Simulation summary

the reaction W((CH3)3CN)(N(CH3)2)2* → W((CH3)3CN)(N(CH3)2)* + N(CH3)2* on W(110) was studied in harmonic transition-state theory on optB88-vdW//rev-vdW-DF2 (remark: the same calculation in rev-vdW-DF2 missed its lab check on barriers), where its log10 of the forward rate constant in s⁻¹ (200 °C) equals 2.7, its log10 of the forward rate constant in s⁻¹ (300 °C) equals 4.6, its log10 of the forward rate constant in s⁻¹ (400 °C) equals 6.0 and its log10 of the backward rate constant in s⁻¹ (300 °C, per site at unit coverages) equals -0.6.
the reaction CHCC* → CH* + C2* on Al-terminated RuAl(100) was studied in harmonic transition-state theory on RPBE//rev-vdW-DF2, where its log10 of the forward rate constant in s⁻¹ (200 °C) equals -9.3, its log10 of the forward rate constant in s⁻¹ (300 °C) equals -5.4, its log10 of the forward rate constant in s⁻¹ (400 °C) equals -2.6 and its log10 of the backward rate constant in s⁻¹ (300 °C, per site at unit coverages) equals 2.4.
Within harmonic transition-state theory on optB88-vdW//rev-vdW-DF2, *NHNH → *NHN + *H over Cu(111) (remark: the same calculation in rev-vdW-DF2 missed its lab check on barriers) is found to have a log10 of the forward rate constant in s⁻¹ (200 °C) of 2.3, a log10 of the forward rate constant in s⁻¹ (300 °C) of 4.2, a log10 of the forward rate constant in s⁻¹ (400 °C) of 5.5, a log10 of the backward rate constant in s⁻¹ (300 °C, per site at unit coverages) of 5.6 and a log10 of the reaction probability per collision from the gas (300 °C) of -5.0.
Within harmonic transition-state theory on optB88-vdW//rev-vdW-DF2, *COOH → *COH + *O over Mo(111) (remark: the same calculation in rev-vdW-DF2 missed its lab check on barriers) is found to have a log10 of the forward rate constant in s⁻¹ (200 °C) of 3.0, a log10 of the forward rate constant in s⁻¹ (300 °C) of 4.7, a log10 of the forward rate constant in s⁻¹ (400 °C) of 6.0 and a log10 of the backward rate constant in s⁻¹ (300 °C, per site at unit coverages) of -1.0.
the surface reaction SiCl2I* → SiClI* + Cl* on the Ni-terminated δ-Ni2Si(100) surface (axes b < a < c) was studied in harmonic transition-state theory on optB88-vdW//rev-vdW-DF2 (remark: the same calculation in rev-vdW-DF2 missed its lab check on barriers; a bond is so stretched that an adsorbate may be little more than its pieces), where its log10 of the forward rate constant in s⁻¹ (200 °C) equals 9.1, its log10 of the forward rate constant in s⁻¹ (300 °C) equals 9.8 and its log10 of the forward rate constant in s⁻¹ (400 °C) equals 10.3.
Within harmonic transition-state theory on rev-vdW-DF2, the reaction Al(EtCp)(CH3)* → Al(EtCp)* + CH3* on Al/Ni-terminated NiAl(110) (remark: this method missed its lab check on barriers) is found to have a log10 of the forward rate constant in s⁻¹ (200 °C) of 8.6, a log10 of the forward rate constant in s⁻¹ (300 °C) of 9.2, a log10 of the forward rate constant in s⁻¹ (400 °C) of 9.6 and a log10 of the backward rate constant in s⁻¹ (300 °C, per site at unit coverages) of 9.6.
Within harmonic transition-state theory on rev-vdW-DF2, the reaction MoH(NH3)Cp2* → MoH(NH2)Cp2* + H* on Mo/N-terminated β-Mo2N(001) (remark: this method missed its lab check on barriers) is found to have a log10 of the forward rate constant in s⁻¹ (200 °C) of 0.0, a log10 of the forward rate constant in s⁻¹ (300 °C) of 2.1, a log10 of the forward rate constant in s⁻¹ (400 °C) of 3.6 and a log10 of the backward rate constant in s⁻¹ (300 °C, per site at unit coverages) of -5.4.
H* + MoF6* → HF* + MoF5* on Si-terminated Mo3Si(110) was studied in harmonic transition-state theory on optB88-vdW//rev-vdW-DF2 (remark: the same calculation in rev-vdW-DF2 missed its lab check on barriers), where its log10 of the forward rate constant in s⁻¹ (200 °C, per site at unit coverages) equals -3.0, its log10 of the forward rate constant in s⁻¹ (300 °C, per site at unit coverages) equals -0.2, its log10 of the forward rate constant in s⁻¹ (400 °C, per site at unit coverages) equals 1.8 and its log10 of the backward rate constant in s⁻¹ (300 °C, per site at unit coverages) equals -0.4.